Calculated properties

orthorhombic Sr₂C₃ (Pnnm, no. 58) by r²SCAN → volume 20 Å³ per atom
hexagonal NaICl₂ (P6₃/mmc, no. 194) by PET-OMAD-S+D3(BJ) (machine-learned potential) → volume 29 Å³ per atom